At the r2SCAN shifted to the HSE06 gap level, LiCeOSe (P4/nmm) shows a refractive index in the long-wavelength limit of 2.10, an ε∞ of 4.42, an index of refraction at 589 nm of 2.16, a double refraction at long wavelengths of 0.059, a Δn at 589 nm of 0.061 and a V-number of 25. At the r2SCAN+U shifted to the HSE06 gap level, Sr₂ScCrO₆ (C2/m, #12) shows a refractive index in the long-wavelength limit of 2.64, an ε∞ of 6.97, an index of refraction at 589 nm of 2.22, a double refraction at long wavelengths of 0.206, a Δn at 589 nm of 0.565 and an E_onset (direct absorption, α = 1/μm) of 1.61 eV.